First-principles data

When Si (Fd-3m) (in tension along [100], other stresses relaxed) is calculated with DFT-r2SCAN, the distance between the Si-Si neighbours that the load stretches most (at 12.5% tensile strain) is 2.421 Å, the distance between the Si-Si neighbours that the load stretches most (at 15% tensile strain) is 2.438 Å, the distance between the Si-Si neighbours that the load stretches most (at 17.5% tensile strain) is 2.456 Å, the distance between the Si-Si neighbours that the load stretches most (at 20% tensile strain) is 2.475 Å, the distance between the Si-Si neighbours that the load stretches most (at 22.5% tensile strain) is 2.495 Å and the distance between the Si-Si neighbours that the load stretches most (at 25% tensile strain) is 2.513 Å. We ran DFT-r2SCAN on CoSi2 (Fm-3m) (fluorite-type structure, under a constant hydrostatic pressure of 4 GPa, in tension along [100], other stresses relaxed, stress and strain counted from the hydrostatic state) (remark: run without spin, though a magnetic state lies lower at the highest stress) and found that its distance between the Si-Si neighbours that the load stretches most (at 12.5% tensile strain) is 2.969 Å.